Calculations on the (01-13) surface of Ca2SF2 [P-3m1] with r²SCAN yield a surface energy γ of 0.61 J m-2. Calculations on the (001) surface of calcium aluminum nitride (Ca3AlN3) [P21/c] with r²SCAN yield a surface energy γ of 1.09 J m-2. Calculations on the (001) surface of Ti-Zn-In compound Ti2ZnIn [P4/mmm] with GGA-PBEsol yield a surface energy γ of 1.96 J m-2. Calculations on the (320) surface of BeGeN2 [Pna21] with r²SCAN+rVV10 (remark: may be polar) yield a surface energy γ of 2.60 J m-2. Calculations on the (132) surface of Mn-Co-Al compound Mn5Co6Al [Cmmm] with r²SCAN yield a surface energy γ of 2.42 J m-2. With r²SCAN, we obtain for the (031) surface of Mn2Pd5Sn [Pbam] a surface energy γ of 1.45 J m-2. Calculations on the (010) surface of TlSeS [C2] with r²SCAN+rVV10 (remark: may be polar) yield a surface energy γ of 0.33 J m-2. With r²SCAN, we obtain for the (101) surface of ScIn [P4/mmm] a surface energy γ of 1.11 J m-2. With r²SCAN, we obtain for the (20-1) surface of Zn2Sn2AsP3 [C2] a surface energy γ of 0.78 J m-2. Calculations on the (10-11) surface of cobalt zinc silicide (Co4ZnSi3) [R3] with r²SCAN yield a surface energy γ of 2.02 J m-2. Calculations on the (12-32) surface of Th-Mn-Co compound Th2Mn2Co15 [R-3m] with r²SCAN yield a surface energy γ of 2.16 J m-2. Calculations on the (10-17) surface of InGeTe3 [R-3] with r²SCAN+rVV10 yield a surface energy γ of 0.26 J m-2.